With PBE+D3(BJ), we obtain for ε-InSe a Voigt–Reuss–Hill shear modulus of 14.48 GPa, a Young's modulus E in the Hill approximation of 36.79 GPa, an elastic stiffness coefficient c11 of 61.99 GPa, an elastic stiffness coefficient c12 of 22.68 GPa and an elastic stiffness coefficient c13 of 13.20 GPa.